{"compound": "K₃ZnF₆", "space_group": "P1̄", "method": "PET-MAD-S 1.6 (machine-learned potential)", "E_form [eV atom⁻¹]": -2.6}